Calculated properties

With PBEsol, we obtain for the neutral In vacancy (VIn) (site 4 of 5) in In$_{5}$Al$_{3}$As$_{8}$ in Cm, monoclinic (32-site supercell, all Δμ = 0 relative to the elemental phases) (remark: doubtful) a formation energy E$_{f}$ of 3.3 eV.
With r2SCAN, we obtain for a Hf-for-Fe substitution (HfFe) (next to 4 Fe and 4 Si) in D03 triiron silicide (1 in every 24 substituted) a density of states within about 0.4 eV of the Fermi energy of 0.670 states/eV per atom, a spin polarization near the Fermi level of -44.43 %, a total spin moment m$_{s}$ of the cell of 51.71 Bohr magnetons and a highest spin moment of any atom of 2.765 Bohr magnetons.
Calculations on a Zn-for-Cu substitution (ZnCu) in YScCu$_{2}$O$_{4}$ in P$\bar{3}$m1, trigonal (1 in every 8 substituted) with PBEsol yield a total spin moment m$_{s}$ of the cell of 0.930 Bohr magnetons and a highest spin moment of any atom of 0.096 Bohr magnetons.
Calculations on PtNiAl2 in Fm-3m with MACE-MPA-0 (machine-learned potential) yield a lowest optical phonon frequency at Γ (imaginary shown as negative) of 109.8 cm⁻¹.
With HSE06, we obtain for Ti3MoN2 in C2/m (remark: doubtful: it includes the strain energy of another functional's geometry) an enthalpy of formation of -1.1 eV atom⁻¹.
With HSE06, we obtain for the (110) surface of SrCaMgAsSb in Cmc21 (8.7 Å film) an EA of 2.1 eV.
Calculations on the (001) Ba$_{2}$Pb surface in Pnma, orthorhombic (21.2 Å thick layer) with r²SCAN+rVV10 yield a work function Φ of 2.9 eV.
Calculations on a Bi-for-Te substitution (BiTe) in K$_{2}$HgTe$_{2}$ in Ibam, orthorhombic (1 in every 12 substituted) with PBEsol yield a substitution energy of 1.7 eV.
With HSE12s, we obtain for the (001) MgHf$_{2}$S$_{4}$ surface in C2/m, monoclinic (16.4 Å thick layer) (remark: doubtful: it includes the strain energy of another functional's geometry) a surface energy of 1.7 J/m².
With rev-vdW-DF2, we obtain for a Te-for-Se substitution (TeSe) (next to 3 Ag, 1 Bi and 2 Sb) in Ag$_{2}$BiSbSe$_{4}$ in Imma, orthorhombic (1 in every 16 substituted) (remark: doubtful: it includes the strain energy of another functional's geometry) a substitution energy of 0.3 eV.
With r2SCAN, we obtain for Zr2MoAu in P4/mmm a unit cell dimension a of 3.415 Å, a c lattice constant of 6.583 Å, a ρ$_{calc}$ of 10.28 g/cm³, a mean nearest-neighbor separation of 2.896 Å and a shortest interatomic distance of 2.870 Å.
Calculations on a F-for-O substitution (FO) (3-fold site) in orthorhombic copper germanate (1 in every 18 substituted) with r²SCAN+rVV10 (remark: not the ground state) yield a total spin moment m$_{s}$ of the cell of 5 Bohr magnetons and a highest spin moment of any atom of 0.702 Bohr magnetons.